Calculated properties

TiNi2 [Fd-3m], [001] axis strained uniaxially by -0.8% by HSE06 → calculated band gap 0.00 eV
BeAl2Te3Se [P1], [100] axis strained uniaxially by +3% by PBEsol → energy relative to the unstrained cell 3.171 meV/atom, uniaxial stress, positive in tension 1.310 GPa
InAl3P2Sb2 [Amm2] by HSE06 → density 4.022 g/cm³, mean distance to the nearest neighbour 2.501 Å, lattice constant a 4.162 Å, lattice constant b 8.389 Å, lattice constant c 11.85 Å, mean distance from Sb to its 4 nearest neighbours 2.659 Å
Sc2HgAl [P4/mmm] by PBEsol → volume 19.9 Å³/atom